Calculated properties

[r2SCAN+D4] C6H2F4 in P2_1/c: modulus of rigidity = 4 GPa, Young's modulus = 11 GPa
[r²SCAN] half-Heusler TiNiSn in F-43m: modulus of rigidity = 77 GPa, Young's modulus = 194 GPa [lab value: shear modulus = 67.5 GPa (half-Heusler, isotropic polycrystal, printed as c44, RUS), Young's modulus = 171.6 GPa (half-Heusler, polycrystal, hot-pressed, RUS)]